{"formula": "film of cubic GaSb(110) on cubic Th3P4(110)", "xc": "r²SCAN+rVV10", "work of separation [J/m²]": 1.22, "shortest distance across [Å]": 2.44, "interface dipole [eV]": 0.340}
{"formula": "bilayer NiS", "xc": "r²SCAN+rVV10", "remark": "this method failed a lab check: work of separation", "work of separation [J/m²]": 0.448}
{"formula": "I4/mmm Ba2SnO4(001) on P42/mnm MgF2(100)", "xc": "r²SCAN+rVV10", "work of separation [J/m²]": 0.256, "shortest distance across [Å]": 2.77, "interface dipole [eV]": -0.188}
{"formula": "film of hexagonal ZrB2(0001) on cubic ZnSe(111)A, fit 3", "xc": "r²SCAN+rVV10", "remark": "this method failed a lab check: work of separation", "work of separation [J/m²]": 2.23}
{"formula": "film of CuAu-I-type MnPt(110) on face-centered cubic Au(110), fit 3", "xc": "r²SCAN+rVV10", "work of separation [J/m²]": 2.96, "shortest distance across [Å]": 2.61, "contact potential [eV]": -0.599}
{"formula": "film of orthorhombic BaZnOS(010) on cubic SrS(100)", "xc": "r²SCAN+rVV10", "work of separation [J/m²]": 0.363, "shortest distance across [Å]": 3.12, "interface dipole [eV]": 0.398}
{"formula": "film of hexagonal ScB2(10-11) on hexagonal Ru(10-10), fit 4", "xc": "r²SCAN+rVV10", "work of separation [J/m²]": 5.02, "shortest distance across [Å]": 1.99, "contact potential [eV]": -0.979}
{"formula": "Ibam SiS2(110) on F-43m GaAs(110), fit 2", "xc": "r²SCAN+rVV10", "work of separation [J/m²]": 0.224, "shortest distance across [Å]": 3.39, "interface dipole [eV]": -0.401}